Calculated properties

* acetic acid adsorbed on W(110), with half a layer of O in threefold hollows (2×1), coverage 0.88 per nm², intact: vdW-DF2 shortest bond from adsorbate O to surface W 2.30 Å
* adsorption structure of CF3COOH on bare, non-hydroxylated m-WO3(001), adsorbed without dissociation, 0.92/nm²: r2SCAN+rVV10 shortest bond from adsorbate O to surface W 2.25 Å, shortest hydrogen bond (O-H···O, from the adsorbate's H to the acceptor) 1.62 Å, largest change in C-O bond length on adsorption -0.046 Å, largest change in O-H bond length on adsorption 0.038 Å, largest change in C-F bond length on adsorption 0.016 Å